| Crystal | Symmetry | Method | Theoretical VBM–CBM gap [eV] | measured |
|---|---|---|---|---|
| hexagonal CuIrTh | #187 | r2SCAN+rVV10 | 0.0 | - |
| orthorhombic PRhY₃ | #63 | r²SCAN | 0.0 | - |
| triclinic Cd₃Se₅Sn | #1 | DD-RSH-CAM with spin-orbit coupling | 1.8 | - |
| tetragonal AsSSb₂Th₂ | #99 | r2SCAN+rVV10 | 0.0 | - |
| orthorhombic BaI₄ | #63 | r2SCAN+rVV10 | 1.6 | - |
| TlCl | Cmcm | HSE06 | 3.0 | TlCl (CsCl structure, Pm-3m): band gap = 3.25 eV (4.2 K, indirect, X6+ to R6-) |
| rhombohedral H₃MgNa | #167 | r²SCAN | 4.2 | - |
| monoclinic K₂O₆TiU | #12 | HSE06 | 3.7 | - |
| Cd6PdO8 | Fm-3m | HSE06 | 1.5 | - |
| CaPd2Sn2 | P-4m2 | PBEsol | 0.0 | - |
| LaReSi2 | Cmcm | PBEsol | 0.0 | - |
| monoclinic AlKO₇P₂ | #14 | HSE06 | 7.4 | - |